First-principles data

zinc-blende GaAs (F-43m), Si on Ga's site next to interstitial H, charge 0, atom: As with 3 Ga at 2.46 Å and 1 Si at 2.80 Å, 2.8 Å from the defect; DFT-r2SCAN; As Bader charge q (ground state) -0.64 e; Bader charge difference Δq of As (defective minus pristine crystal) 0.03 e
CuAu-I ordered In0.5Ga0.5As, Si-for-Ga substitution, In and Ga in alternate (001) planes (the real alloy is mostly random), charge +1, atom: As with 1 Si at 2.40 Å, 1 Ga at 2.53 Å and 2 In at 2.66 Å, 2.4 Å from the defect; DFT-r2SCAN; As Bader charge q (ground state) -0.77 e; Bader charge difference Δq of As (defective minus pristine crystal) -0.08 e